Computed values

the reaction HCHO* → HCO* + H* on Ir(111) precovered with 2.9 PF3 per nm², 1.03 nm² cell; optB88-vdW//rev-vdW-DF2 (remark: the same calculation in rev-vdW-DF2 missed its lab check on clean surfaces' barriers; the saddle is mainly another motion than the bond's breaking; the clean surface's value is doubtful); ΔEa,app (covered − clean), with gas-phase reference states -0.09 eV
the reaction Ru(CH2CHCH2)2(cod)* → Ru(CH2CHCH2)2* + cod* on Ru(0001) precovered with 7.5 CO per nm², 1.59 nm² cell, cod: 1,5-cyclooctadiene; rev-vdW-DF2 (remark: this method missed its lab check on clean surfaces' barriers; only an estimate, as no saddle converged; the clean surface's value is doubtful); ΔEa,app (covered − clean), with gas-phase reference states 0.57 eV
the reaction CH3CH2OH* → CH2CH2OH* + H* on Rh(111) precovered with 1.9 (MeCp) per nm², 1.57 nm² cell; r²SCAN+rVV10//rev-vdW-DF2 (remark: the same calculation in rev-vdW-DF2 missed its lab check on clean surfaces' barriers; the slab's lower magnetic state isn't used; it binds differently on the clean surface; the clean surface's cell may differ in width); ΔEa,app (covered − clean), with gas-phase reference states 0.26 eV